DFT results

Formula; Symmetry; System; Theory; Remark; Result
Ge2 Se3 Te1; P-3m1; -; rVV10; -; "density of states within about 0.4 eV of the Fermi level 0.592 states/eV per atom; highest zone-centre vibration of the computed cell 176.6 cm⁻¹"
Bi4 Ir4 Se3 Te1; R3; -; HSE06; -; calculated band gap 0.99 eV
Co1 Mn1; Pm-3m; -; HSE06; doubtful; volume 14.2 Å³/atom
germanium ditelluride; Pbcn; -; HSE06; -; formation energy 0.07 eV/atom
Al2 N1 P1; P3m1; -; vdW-DF2; -; "shear modulus (Hill average) 60.24 GPa; Young's modulus (Hill average) 148.8 GPa; elastic constant C11 168.0 GPa; elastic constant C12 57.51 GPa; elastic constant C13 40.62 GPa; elastic constant C33 234.1 GPa"
Ir1 Y3 Zn2; P4/mmm; -; BLYP; -; calculated band gap 0.00 eV
GeCu2O4; C2/c; +2.4% uniaxial strain along [100]; MACE-MPA-0+D3(BJ) (machine-learned potential); without LO-TO splitting; highest zone-center phonon frequency 652 cm-1
Cd1 F6 He2 Ti1; Fm-3m; -; PBEsol; doubtful; hole mass (harmonic mean over directions) 1.104 m_e
NbAl2; Cmmm; -; HSE06; -; volume 16.0 Å³/atom
Y2Ru3Cu; R-3m; -; MACE-MPA-0 (machine-learned potential); -; bulk modulus 143 GPa
TaTiVN3; P3; -; SCAN+rVV10; -; density of states within about 0.4 eV of the Fermi level 0.279 states/eV per atom
Bi1 In3 Te4; I4/mmm; -; PET-OMat-S (machine-learned potential); without LO-TO splitting; highest zone-center phonon frequency 94 cm-1
As1 Ge1 Nb1; I4mm; -; LDA; -; formation energy -0.45 eV/atom
Fr1 Nb1 S4 Tl2; I-42m; -0.8% [110] uniaxial strain; HSE06; -; calculated smallest direct gap 3.345 eV
Pb4 S2 Sn1 Te3; Cm; -; r2SCAN-L; doubtful; hole mass (harmonic mean over directions) 0.207 m_e
Co1 Si1 Ti1; P-62m; -; r2SCAN; -; "lattice constant a 5.971 Å; lattice constant c 3.705 Å; density 5.875 g/cm³; mean distance to the nearest neighbour 2.398 Å"